Calculated properties

Within r2SCAN on HSE06 geometries, a F atom occupying an O lattice site paired with a Mg atom occupying a Ti lattice site (FO–MgTi) in tetragonal SrTiO3 (charge 0, spin 1/2, on the O site with 4 Sr and 2 Ti at a mean 2.49 Å, about C1 symmetry, nucleus: F with 1 Mg at 2.02 Å, 1 Ti at 2.13 Å and 2 Sr at 2.63 Å, part of the defect, 2.84 Å from the atom with the most spin) (remark: this charge is never the stable one; some of the distortion may be the host's own) is found to have a spin density integrated over the atom's Voronoi cell of -0.001 electrons.

the reaction Co(Me-amd)2(g) + 2/3 Si3H8(g) → CoSi2(s) + 2 CH3CHNCH3(g) + 2 HCN(g) + 11/3 H2(g) (Me-amd: N,N'-dimethylacetamidinate) was studied in rev-vdW-DF2 (remark: this method missed its lab check, putting depositions too far uphill), where its electronic energy change of the reaction, ΔE equals 0.79 eV, its reaction free energy ΔG(T = 200 °C, pi = 1 bar for each gas) equals -3.35 eV, its reaction free energy ΔG(T = 300 °C, pi = 1 bar for each gas) equals -4.09 eV and its reaction free energy ΔG(T = 400 °C, pi = 1 bar for each gas) equals -4.83 eV.

one Si atom on free-standing graphene with a 21.8° tilt boundary of pentagons and heptagons was studied in rev-vdW-DF2 on r2SCAN+rVV10 geometries (remark: r2SCAN+rVV10 missed the one such barrier measured; bonds of the sheet break open; a lower site may be missing; the atom probably desorbs more easily than it passes; partly strain, at r2SCAN+rVV10's lattice constant), where its through-sheet diffusion barrier measured from the landing position equals 3.85 eV.

the aqueous cleavage of the Si-Sb bond of SiH2(OH)-SbH2 (a cluster model of antimony-doped silicon) by NH2O⁻ (3 further explicit waters, etchant at 1 mol/L, associative path) was studied in r2SCAN-D4/SMD//B3LYP-D4 (remark: this method missed its lab check), where its G_rel of the product complex (25 °C, reference: infinitely separated reactants) equals -75.8 kJ mol⁻¹.

Within r2SCAN+rVV10, a surface Hf atom (bonded to 2 O and 5 F; 1.9 Å below the adsorbate-free surface's top heavy atom) beside intact adsorbed HfCl4 on amorphous HfO2 surface at a coverage of 6.7 F atoms per nm² (surface coverage 0.84 nm⁻²) (remark: one small patch, and a learned potential made the glass; the surface is metastable, as it has a lower form; a bond of the surface opens) is found to have a minimum bond distance r_min(Hf–O) of 1.95 angstrom, a maximum bond distance r_max(Hf–O) of 2.53 angstrom, a minimum bond distance r_min(Hf–F) of 2.00 angstrom and a maximum bond distance r_max(Hf–F) of 2.13 angstrom.

An ordered monolayer of the thiol C6H6S (R-SH → RS* + H*, R = phenyl, H* on a surface anion) on clean AlN(10-10) surface (4.32 molecules/nm², 2 per cell) was studied in BEEF-vdW on rev-vdW-DF2 geometries (remark: this kind of calculation missed its lab check; such changes were mostly too negative), where its vacuum level shift ΔE_vac on coating, excluding band bending equals -0.13 eV.

Within CCSD(T)//ωB97X-D3(BJ), gas-phase MoO2Cl2 + CH3C(O)OH ⟶ MoO2(CH3C(O)O)Cl + HCl (remark: the same calculation in ωB97M-V missed its lab check on activation energies; its basis overbinds saddles with such heavy atoms, so the barrier is probably too low) is found to have an activation enthalpy at 298 K relative to the separated reactants on the singlet surface of 16.0 kJ mol⁻¹.

S on O's site next to a vacancy of Zn in wurtzite ZnO in P63mc (charge -2, Cs symmetry, local vibrational mode: the 3rd highest of 4 found about its light atoms, mainly a stretch of Zn-S, in a phonon gap) was studied in HSE06 at r2SCAN's lattice (remark: its lab check passed, but had no case like this), where its harmonic vibrational frequency equals 326 1/cm.

A Zn atom (bonded to 4 O; 3.74 Å from the defect) at interstitial H (charge -1; as H on metal; nearest metals Zn at 1.6 Å, Zn at 1.7 Å, Zn at 2.4 Å, Zn at 2.4 Å and Zn at 3.0 Å) in amorphous oxide of Ga and Zn in the atomic ratio 1:5 was studied in DFT (r2SCAN) (remark: not checked against measurements; a learned potential made the glass; usually not the lowest form at this charge; without the cell's charged background, about 0.2 eV higher per unit of positive charge; with the core hole its sign may differ), where its initial-state Zn 1s core-level binding energy shift relative to the Zn average in the defect-free film equals 0.10 eV and its initial-state contribution to the Zn 1s binding energy shift, referenced to the same atom with no defect present equals -0.02 eV.

cubic CaO in No. 225 (tensile axis ∥ [110], all other σij = 0) was studied in DFT (r2SCAN) (remark: past the first instability in r2SCAN), where its interatomic distance of the most elongated Ca-O neighbor pair at 17.5% strain in tension equals 2.598 angstrom, its interatomic distance of the most elongated Ca-O neighbor pair at 20% strain in tension equals 2.633 angstrom, its interatomic distance of the most elongated Ca-O neighbor pair at 22.5% strain in tension equals 2.669 angstrom, its interatomic distance of the most elongated Ca-O neighbor pair at 25% strain in tension equals 2.705 angstrom, its interatomic distance of the most elongated Ca-O neighbor pair at 27.5% strain in tension equals 2.742 angstrom and its interatomic distance of the most elongated Ca-O neighbor pair at 30% strain in tension equals 2.780 angstrom.

Within DFT (r2SCAN), (111) cleavage through a layer of substitutional Mn on Ir sites in cubic Ir in No. 225 (manganese sheet concentration 3.91/nm², equivalent to 1 in every 4 primitive planar cells, neutral supercell, split at an interlayer distance of 2.22 Å) is found to have an unrelaxed W_sep at large separation of 5.090 J/m2.

Within DD-PBE0 on HSE06 geometries, a Ca atom occupying an Al lattice site paired with a N atom occupying an O lattice site (CaAl–NO) in alpha-Al2O3 in No. 167 (charge -1, spin 1/2, about C1 symmetry, nucleus: O with 4 Al at 1.85 to 1.97 Å, 2.63 Å from the atom with the most spin) is found to have a ¹⁷O isotropic hyperfine coupling constant of -11.6 MHz, an A_dip(¹⁷O) (A∥ = A_iso + 2A_dip) of -4.01 MHz, an oxygen-17 quadrupole coupling constant (QCC) of 2.23 MHz and a spin density integrated over the atom's Voronoi cell of 0.022 electrons.